| Formula | Symmetry | Method | Remark | Result |
|---|---|---|---|---|
| TaNb<sub>5</sub>P<sub>6</sub> | P-6, hexagonal | MACE-MPA-0 (machine-learned potential) | without LO-TO splitting | highest zone-center phonon 333 cm-1 |
| Pb2SSe | R-3m | GGA-PBEsol | - | energy relative to the Pmm2 structure -8.72 meV/atom |